{"formula": "substitutional N on the O site in amorphous In-Zn-O (In:Zn = 2:1)", "case": "site-averaged, E_F at the CBM, relative to ½N2 and ½O2", "xc": "DD-PBE0", "remark": "a learned potential made the glass; not checked against measurements, and a related check on crystals missed; a single hole may be bound too weakly", "formation energy in charge state 0 [eV]": 4.74}
{"formula": "zincblende AlN with 25% Lu cation substitution", "case": "zero pressure, one Al36Lu12N48 SQS", "xc": "PBEsol", "remark": "not checked against measurements", "energy relative to the wurtzite-type (B4) structure [meV per formula unit]": 97.9}